DFT results

Mg2ZnO3 [Immm], (001) surface, 9.1 Å film by PBE+D3(BJ) -> electron affinity 3.0 eV
rock-salt NaCl(110) surface, slab thickness = 15.8 Å by DFT-PBE -> electron affinity 1.8 eV; vs experiment: NaCl (rock salt, Fm-3m): electron affinity = 0.5 eV (single crystal, from lowering of Na work function at Na colloids in NaCl, photoconductivity versus photoemission threshold)